Simulation summary

1. vapor-phase elimination of atomic I from SeI₃ to give SeI₂: CCSD(T)//ωB97X-D3(BJ) (remark: not checked against measurements) energy required to break the bond at T = 0 K 0.22 eV
2. vapor-phase elimination of atomic H from GaHI₂ to give GaI₂: B2GP-PLYP-D3(BJ)//ωB97X-D3(BJ) (remark: not checked against measurements) energy required to break the bond at T = 0 K 2.94 eV
3. reaction TiF₃(NH₃)(g) → TiF₃(g) + NH₃(g): CCSD(T)//ωB97X-D3(BJ) (remark: not checked against measurements) energy required to break the bond at T = 0 K 1.06 eV
4. gas-phase dissociation Zr(OMe)2 → Zr(OMe) + OCH3: r²SCAN-D4//ωB97X-D3(BJ) (remark: not checked against measurements; a ground state's spin is unsure) energy required to break the bond at T = 0 K 4.87 eV